crystal  symmetry  theory  plasma frequency [eV]  rms Fermi velocity [×10⁵ m/s]  resistivity times mean free path [×10⁻¹⁶ Ω m²]  lowest plasma frequency [eV]  highest plasma frequency [eV]  resistivity times mean free path along best axis [×10⁻¹⁶ Ω m²]
orthorhombic Ti₃Ga₂Sn  #65  r2SCAN  3.95  4.44  15.5  3.05  4.41  12.8
tetragonal NbV₂Sn  #123  r2SCAN  2.70  3.09  22.2  2.55  2.77  21.9